Simulation summary

With HSE06, we obtain for ScTiP2 in P4/mmm a density of states within about 0.2 eV of the Fermi level of 0.374 states/eV per atom, a mean Fermi velocity of 6.204 10⁵ m/s, a shear modulus (Hill average) of 82.28 GPa, a Young's modulus (Hill average) of 202.4 GPa, an elastic constant C11 of 223.4 GPa and an elastic constant C12 of 105.3 GPa.

Calculations on CrV4 in R-3m (pressure: 12 GPa) with PBEsol yield a density of states within about 0.2 eV of the Fermi level of 1.291 states/eV per atom.

Calculations on Ge5C in I-4m2 with OFR2 yield a density of states within about 0.2 eV of the Fermi level of 0.083 states/eV per atom.

Calculations on La2PdCu in Amm2 with PBEsol yield a density of states within about 0.2 eV of the Fermi level of 1.019 states/eV per atom, a mean Fermi velocity of 2.942 10⁵ m/s, a shear modulus (Hill average) of 13.62 GPa, a Young's modulus (Hill average) of 38.01 GPa, a Drude plasma energy (mean over directions) of 3.684 eV and a resistivity times mean free path, ρλ (mean over directions) of 13.50 10⁻¹⁶ Ω m².

With TM, we obtain for Ga-III a density of states within about 0.2 eV of the Fermi level of 0.352 states/eV per atom, a mean Fermi velocity of 17.39 10⁵ m/s, a Drude plasma energy (mean over directions) of 13.20 eV, a Drude plasma energy (in the basal plane) of 12.74 eV, a Drude plasma energy (along c) of 14.06 eV and a resistivity times mean free path, ρλ (mean over directions) of 5.128 10⁻¹⁶ Ω m².

Calculations on In2Ga2N3Sb in R3m with v2-sregTM yield a density of states within about 0.2 eV of the Fermi level of 0.133 states/eV per atom.

Calculations on PbGe4 in R3m (fixed SnGe4 cell) with r²SCAN yield a density of states within about 0.2 eV of the Fermi level of 0.078 states/eV per atom.

Calculations on A15 GaV3 with HISS yield a density of states within about 0.2 eV of the Fermi level of 1.070 states/eV per atom.

With TASK, we obtain for Al2In2NSb3 in P3m1 a density of states within about 0.2 eV of the Fermi level of 0.112 states/eV per atom.

With HSE06, we obtain for Ta2W3C5 in P-6m2 (fixed W3Mo2C5 cell) a density of states within about 0.2 eV of the Fermi level of 0.298 states/eV per atom.

Calculations on In5IrZr in P4/mmm with HSE03 yield a density of states within about 0.2 eV of the Fermi level of 0.377 states/eV per atom.

With LDA, we obtain for Pt2Ni2CuRu3 in Fmmm a density of states within about 0.2 eV of the Fermi level of 1.540 states/eV per atom.

Calculations on MgHfIrGa in F-43m with HSE06 yield a density of states within about 0.2 eV of the Fermi level of 0.318 states/eV per atom, a mean Fermi velocity of 5.371 10⁵ m/s, a shear modulus (Hill average) of 45.85 GPa, a Young's modulus (Hill average) of 124.2 GPa, an elastic constant C11 of 167.1 GPa and an elastic constant C12 of 130.3 GPa.

Calculations on Ta3HfCN3 in Pm-3m with LDA yield a density of states within about 0.2 eV of the Fermi level of 0.382 states/eV per atom, a shear modulus (Hill average) of 180.1 GPa, a Young's modulus (Hill average) of 462.4 GPa, an elastic constant C11 of 755.3 GPa, an elastic constant C12 of 156.4 GPa and an elastic constant C44 of 126.5 GPa.

Calculations on TaCo2Si3 in P-4m2 with MVS yield a density of states within about 0.2 eV of the Fermi level of 0.395 states/eV per atom.

With PBEsol, we obtain for RuTi2ScN in I4/mcm a density of states within about 0.2 eV of the Fermi level of 0.943 states/eV per atom.

With LDA, we obtain for PdFe7 in Im-3m a density of states within about 0.2 eV of the Fermi level of 0.738 states/eV per atom, a spin polarisation near the Fermi level of -42.62 % and a largest spin moment on one atom of 2.699 μB.

With PBEsol, we obtain for CuRuNbTa in P2/m a density of states within about 0.2 eV of the Fermi level of 0.775 states/eV per atom, a mean Fermi velocity of 4.698 10⁵ m/s, a shear modulus (Hill average) of 68.70 GPa, a Young's modulus (Hill average) of 187.2 GPa, a Drude plasma energy (mean over directions) of 6.092 eV and a resistivity times mean free path, ρλ (mean over directions) of 7.405 10⁻¹⁶ Ω m².

With LDA, we obtain for Ti2CoPb in F-43m a density of states within about 0.2 eV of the Fermi level of 0.533 states/eV per atom, a mean Fermi velocity of 1.564 10⁵ m/s, a spin polarisation near the Fermi level of 41.61 % and a largest spin moment on one atom of 1.702 μB.

Calculations on AlHf2Si2 in Immm (-1.6% isotropic strain within the (010) plane) with PBEsol yield a density of states within about 0.2 eV of the Fermi level of 0.389 states/eV per atom, an energy relative to the unstrained cell of 7.228 meV/atom and a mean in-plane stress, positive in tension of -4.386 GPa.

With optB88-vdW, we obtain for Pb4SiGe3 in P3m1 (on the lattice of Sn4SiGe3) a density of states within about 0.2 eV of the Fermi level of 0.152 states/eV per atom.

Calculations on MnNb2Zr in Immm with LDA yield a density of states within about 0.2 eV of the Fermi level of 0.772 states/eV per atom and a mean Fermi velocity of 4.243 10⁵ m/s.

With r²SCAN, we obtain for Al3RuTaTi in Amm2 a density of states within about 0.2 eV of the Fermi level of 0.607 states/eV per atom, a Drude plasma energy (mean over directions) of 4.362 eV and a resistivity times mean free path, ρλ (mean over directions) of 12.13 10⁻¹⁶ Ω m².

With PBEsol, we obtain for AlTi6Si in P-6m2 a density of states within about 0.2 eV of the Fermi level of 0.771 states/eV per atom, a shear modulus (Hill average) of 35.17 GPa, a Young's modulus (Hill average) of 96.88 GPa, an elastic constant C11 of 165.7 GPa, an elastic constant C12 of 142.3 GPa and an elastic constant C13 of 78.86 GPa.

Calculations on A15 Mo3Sn in Pm-3n with LAK yield a density of states within about 0.2 eV of the Fermi level of 0.595 states/eV per atom.

Calculations on LaRh2B2O in I4/mmm with r²SCAN-L yield a density of states within about 0.2 eV of the Fermi level of 0.358 states/eV per atom.

With r²SCAN+rVV10, we obtain for AuRu2Sc3 in P4/mmm a density of states within about 0.2 eV of the Fermi level of 0.400 states/eV per atom.

Calculations on InGaSb2 in R3m with r²SCAN yield a density of states within about 0.2 eV of the Fermi level of 0.020 states/eV per atom.

With rVV10, we obtain for RhLaAs in I4_1md a density of states within about 0.2 eV of the Fermi level of 0.580 states/eV per atom.

With rev-vdW-DF2, we obtain for SnHfScN in P-3m1 a density of states within about 0.2 eV of the Fermi level of 0.325 states/eV per atom.

Calculations on PdAuNiSn in P3m1 with PBEsol yield a density of states within about 0.2 eV of the Fermi level of 0.492 states/eV per atom, a mean Fermi velocity of 4.703 10⁵ m/s, a shear modulus (Hill average) of 13.63 GPa, a Young's modulus (Hill average) of 39.46 GPa, an elastic constant C11 of 133.8 GPa and an elastic constant C12 of 127.3 GPa.

Calculations on ZrCaP2 in R-3m with r²SCAN+SOC yield a density of states within about 0.2 eV of the Fermi level of 0.113 states/eV per atom.